Simulation summary

SnHfWS6 (space group P3m1) was studied in r2SCAN+rVV10, where its heat of formation equals -1.0 eV per atom.
Ti3Ru2Ir (space group I4/mmm) (I4/mmm ordered phase, 67% dissimilar pairs) was studied in GGA-PBEsol, where its heat of formation equals -0.8 eV per atom.
HfAuCu4 (space group F-43m) was studied in SCAN (remark: doubtful: it includes the strain energy of another functional's geometry), where its heat of formation equals -0.3 eV per atom.
Within r2SCAN+rVV10, Ba4SbTe2I (space group I4/mmm) (remark: doubtful: it includes the strain energy of another functional's geometry) is found to have a heat of formation of -1.9 eV per atom.